MACE-MPA-0 (machine-learned potential) predicts that Cd3Zn3O2Te4 in Cm has a cell volume per atom of 26.6 Å^3/atom. AM05 gives Rh5Ni in P4/mmm (ε_[001] = +1%, uniaxial) a cell volume per atom of 13.0 Å^3/atom.